Simulation summary

With r2SCAN, we obtain for the 193Ir Mössbauer spectrum of Sr2MgIr3Sn4 (space group P-4m2) a mean isomer shift against Ir metal of 0.07 mm/s.
Calculations on the 193Ir Mössbauer spectrum of Mn2CoIr9 (space group P4/mmm) with r2SCAN yield a mean isomer shift against Ir metal of 0.45 mm/s.
With r2SCAN, we obtain for the 193Ir Mössbauer spectrum of Co4RhIr3 (space group C2/m) a mean isomer shift against Ir metal of 0.67 mm/s.
With r2SCAN, we obtain for the 193Ir Mössbauer spectrum of NiIr3Ga4 (space group I4/mmm) a mean isomer shift against Ir metal of -0.61 mm/s.
Calculations on the 193Ir Mössbauer spectrum of Ca2MgIr4Ga3 (space group P-4m2) with r2SCAN yield a mean isomer shift against Ir metal of 0.54 mm/s.
Calculations on the 193Ir Mössbauer spectrum of ZrIrIn (space group P-62m) with r2SCAN yield a mean isomer shift against Ir metal of 0.44 mm/s.
Calculations on the 193Ir Mössbauer spectrum of CrRhIr2 (space group Ama2) with r2SCAN yield a mean isomer shift against Ir metal of 0.74 mm/s.
Calculations on the 193Ir Mössbauer spectrum of Sr2Ir3CuGa4 (space group P-4m2) with r2SCAN yield a mean isomer shift against Ir metal of 0.93 mm/s.
With r2SCAN, we obtain for the 193Ir Mössbauer spectrum of ScIr5Ga4 (space group P4/mmm) a mean isomer shift against Ir metal of -0.70 mm/s.
With r2SCAN, we obtain for the 193Ir Mössbauer spectrum of Y3MgIr8 (space group R3m) a mean isomer shift against Ir metal of 1.04 mm/s.
With r2SCAN, we obtain for the 193Ir Mössbauer spectrum of BaIr2Sb2 (space group P21/m) a mean isomer shift against Ir metal of -0.38 mm/s.
Calculations on the 193Ir Mössbauer spectrum of La2Ir7Al12 (space group P-6) with r2SCAN yield a mean isomer shift against Ir metal of 0.50 mm/s.
Calculations on the 193Ir Mössbauer spectrum of Ca2Ir4GeAs3 (space group P-4m2) with r2SCAN yield a mean isomer shift against Ir metal of -0.33 mm/s.
With r2SCAN, we obtain for the 193Ir Mössbauer spectrum of CaIr12B6 (space group R-3m) a mean isomer shift against Ir metal of -0.33 mm/s.
With r2SCAN, we obtain for the 193Ir Mössbauer spectrum of Ca6Ir2In (space group Immm) a mean isomer shift against Ir metal of 1.90 mm/s.
Calculations on the 193Ir Mössbauer spectrum of Cr2FeIr6 (space group Fmmm) with r2SCAN yield a mean isomer shift against Ir metal of 0.59 mm/s.